{"formula": "NaInSe2", "sg": "R-3m", "xc": "PW91", "mean electron mass [electron masses]": 0.34}
{"formula": "wurtzite boron monoarsenide", "sg": "#186", "xc": "GFN1-xTB (tight binding)", "hole mass (harmonic mean over directions) [m_e]": 0.263}
{"formula": "cubic sodium antimony hexafluoride", "sg": "#225", "case": "+3% uniaxial strain along [111], other dimensions held", "xc": "r²SCAN", "remark": "doubtful", "hole mass (harmonic mean over directions) [m_e]": 5.193}
{"formula": "B3PN2", "sg": "Imm2", "xc": "GFN1-xTB (tight binding)", "volume [Å³ per atom]": 7.8}